Calculated properties

Calculations on a shorted metal-ferroelectric-metal structure of Pca2_1 Hf0.5Zr0.5O2(001) with Mo(110) as top and bottom electrodes (8 cation planes thick, ordered alloy, bcc Mo strained to fit the film, abrupt single-domain model, polarization counted from cubic fluorite, with La in place of all the outermost cations and 1/2 O removed for each outermost cation at its top interface, at the bottom electrode) with r2SCAN+rVV10 (remark: this method missed its lab check; includes any change in the interface's bonding) yield a change in the electron barrier on polarization switching (pointing away from the electrode minus toward it) of 0.12 eV, a change in the electron barrier on polarization switching (pointing away from the electrode minus toward it, scaled to a thick film) of 0.14 eV and an effective screening length of 0.011 Å.
With TASK on r2SCAN+rVV10 geometries, we obtain for a T-phase (P4mm) BaTiO3 (001) layer between two grounded Ir (001) contacts (16 cation planes thick, ending in TiO2 below and BaO above, fcc Ir strained to fit the film, abrupt single-domain model, at the top electrode) (remark: the same calculation in r2SCAN+rVV10 missed its lab check; carriers spilled into the film in r2SCAN+rVV10, so barriers and fields reflect a pinned band edge, not the interface; includes any change in the interface's bonding) a change in the electron barrier on polarization switching (pointing away from the electrode minus toward it) of -1.22 eV.
Calculations on a tetragonal P4mm BaTiO3(001) slab between two Ru-terminated RuAl(001) contacts held at the same potential (single-domain TiO2-terminated slab, 17 cation layers thick, CsCl-type RuAl constrained to the slab's in-plane lattice, abrupt contacts) with spin-polarized r2SCAN+rVV10 on geometries relaxed without spin (remark: the same calculation in r2SCAN+rVV10 missed its lab check; the electrode is strained by up to 5.9%; carriers spilled into the film in r2SCAN+rVV10, so barriers and fields reflect a pinned band edge, not the interface; includes any change in the interface's bonding) yield a change in the electron barrier on polarization switching (pointing away from the electrode minus toward it) of 0.65 eV.
With PBEsol on r2SCAN+rVV10 geometries, we obtain for a short-circuited SrMoO3(001)/wurtzite AlN(0001)/SrMoO3(001) capacitor with MoO2-terminated electrodes (8 cation planes thick, cubic perovskite SrMoO3 strained to fit the film, single domain) (remark: the same calculation in r2SCAN+rVV10 missed its lab check; an electrode reconstructed; an interface reacted; sensitive to spin; includes any change in the interface's bonding) a change in the electron barrier on polarization switching (pointing away from the electrode minus toward it) of 1.20 eV.
With PBEsol with a finer k-mesh on r2SCAN+rVV10 geometries, we obtain for a wurtzite AlN(0001) capacitor with short-circuited Al(111) electrodes (single-domain film of 10 cation layers, abrupt interfaces, fcc-Al coherently strained to the film) (remark: the same calculation in r2SCAN+rVV10 missed its lab check; an electrode reconstructed; includes any change in the interface's bonding) a change in the electron barrier on polarization switching (pointing away from the electrode minus toward it) of -0.08 eV.
Calculations on a wurtzite Al0.67Sc0.33N(0001) capacitor with short-circuited Pt(111) electrodes (8 cation planes thick, ordered alloy with zigzag chains of the rarer cation, fcc Pt strained to fit the film, abrupt single-domain model, with 1/3 H added for each outermost cation at its top interface, at the bottom electrode) with spin-polarized r2SCAN+rVV10 on geometries relaxed without spin (remark: the same calculation in r2SCAN+rVV10 missed its lab check; includes any change in the interface's bonding) yield a change in the electron barrier on polarization switching (pointing away from the electrode minus toward it) of -0.29 eV.
With spin-polarized r2SCAN+rVV10 on geometries relaxed without spin, we obtain for a wurtzite Al0.67Sc0.33N(0001) film sandwiched between Ti-terminated TiN(111) electrodes under short-circuit conditions (8 cation planes thick, ordered alloy with zigzag chains of the rarer cation, rock-salt TiN strained to fit the film, single domain, with 1/3 N added for each outermost cation at its top interface, at the top electrode) (remark: the same calculation in r2SCAN+rVV10 missed its lab check; the electrode is strained by up to 5.6%; an interface reacted; carriers spilled into the film in r2SCAN+rVV10, so barriers and fields reflect a pinned band edge, not the interface; includes any change in the interface's bonding) a change in the electron barrier on polarization switching (pointing away from the electrode minus toward it) of -2.00 eV.
Calculations on a wurtzite AlN(0001) film sandwiched between Nb-terminated NbN(111) electrodes under short-circuit conditions (8 cation layers thick, rock-salt NbN strained to match the film, abrupt interfaces, single domain) with LDA on r2SCAN+rVV10 geometries (remark: the same calculation in r2SCAN+rVV10 missed its lab check; an electrode reconstructed; includes any change in the interface's bonding) yield a change in the electron barrier on polarization switching (pointing away from the electrode minus toward it) of 0.49 eV.
With LDA on r2SCAN+rVV10 geometries, we obtain for a T-phase (P4mm) KNbO3 (001) layer between two grounded Au (001) contacts (17 cation planes thick, ending in NbO2, fcc Au strained to fit the film, abrupt single-domain model) (remark: the same calculation in r2SCAN+rVV10 missed its lab check; sensitive to the k-mesh; carriers spilled into the film in r2SCAN+rVV10, so barriers and fields reflect a pinned band edge, not the interface; includes any change in the interface's bonding) a change in the electron barrier on polarization switching (pointing away from the electrode minus toward it) of 0.04 eV.
With LDA on r2SCAN+rVV10 geometries, we obtain for a wurtzite Al0.67Sc0.33N(0001) capacitor with short-circuited Pd(111) electrodes (8-cation-layer monodomain film, zigzag-chain ordering of the minority cation, abrupt interfaces, face-centered cubic palladium strained to match) (remark: the same calculation in r2SCAN+rVV10 missed its lab check; includes any change in the interface's bonding) a change in the electron barrier on polarization switching (pointing away from the electrode minus toward it) of 0.25 eV.
With spin-polarized r2SCAN+rVV10 on geometries relaxed without spin, we obtain for a SrRuO3/t-BaTiO3 (P4mm)/SrRuO3 (001) junction with RuO2-terminated electrodes at zero bias (short circuit) (17 cation layers, BaO-terminated, cubic perovskite SrRuO3 strained to match the film, abrupt interfaces, single domain) (remark: the same calculation in r2SCAN+rVV10 missed its lab check; sensitive to spin; includes any change in the interface's bonding) a change in the electron barrier on polarization switching (pointing away from the electrode minus toward it) of 0.71 eV.
Calculations on a Pca21 HfO2(001) capacitor with SrO-terminated SrVO3(001) electrodes under short-circuit boundary conditions (8 cation planes thick, cubic perovskite SrVO3 strained to fit the film, abrupt single-domain model, polarization counted from cubic fluorite) with spin-polarized r2SCAN+rVV10 on geometries relaxed without spin (remark: the same calculation in r2SCAN+rVV10 missed its lab check; the electrode is strained by up to 7.2%; sensitive to spin; includes any change in the interface's bonding) yield a change in the electron barrier on polarization switching (pointing away from the electrode minus toward it) of -0.51 eV.